- ErIrP [Pnma]: GGA-PBEsol (remark: 4f moments left out) net magnetic moment μ 0.00 μB/atom
- Ni5(TeO3)4Br2 [C2/c]: r2SCAN+U+rVV10 bulk elastic modulus 48 GPa
- L10 IrV, non-spin-polarized: r²SCAN calculated density 14.80 g/cm³, cohesive energy per atom 6.45 eV per atom, DOS at E<sub>F</sub> 1.02 per eV per atom
- TaNi5Zn2 [I4/mmm], (001) surface, no spin: r²SCAN WF 4.22 eV
- ZrSiPo [P4/nmm], (001) surface: r²SCAN WF 4.58 eV
- Sb<sub>4</sub>Se<sub>2</sub>S [R-3m, #166]: r2SCAN+D4 net magnetic moment μ 0.00 μB/atom
- In<sub>5</sub>Ni<sub>3</sub>Y<sub>2</sub> [Cmc2<sub>1</sub>, #36]: r²SCAN calculated density 7.81 g/cm³, energy relative to the most stable decomposition products 36 meV/atom, cohesive energy per atom 3.85 eV per atom, DOS at E<sub>F</sub> 0.52 per eV per atom
- Ge<sub>3</sub>Si<sub>13</sub> [P1, #1]: an optimally tuned hybrid (PBE-based, with a spin-orbit correction) offset of the lowest direct gap above the band gap, calculated with the optimally tuned hybrid 0.33 eV
- beta-distrontium silicate: r2SCAN+rVV10 heat of formation -3.36 eV per atom; vs expt.: formation enthalpy -2329 kJ/mol (monoclinic)
- Au4Sn [C2/m]: r2SCAN+rVV10 heat of formation -0.01 eV per atom
- magnesium dicarbide (MgC<sub>2</sub>) [P4<sub>2</sub>/mnm, #136]: a learned potential, harmonic, on a structure that the potential relaxed and DFT didn't lowest zone-center optical phonon frequency (MLIP, imaginary shown as negative) -106 cm-1, MLIP highest zone-center phonon frequency without the non-analytical correction 1963 cm-1, MLIP-predicted frequency of the softest cell-doubling mode (negative for an unstable mode) -111 cm-1, wavenumber of the largest imaginary mode from a machine-learned force field (written as negative, 0 if absent) -111 cm-1, highest phonon wavenumber calculated with a machine-learning force field 1964 cm-1
- CuNi7S16 [R-3]: r²SCAN calculated density 4.44 g/cm³, energy relative to the most stable decomposition products 4 meV/atom, cohesive energy per atom 3.88 eV per atom, DOS at E<sub>F</sub> 0.11 per eV per atom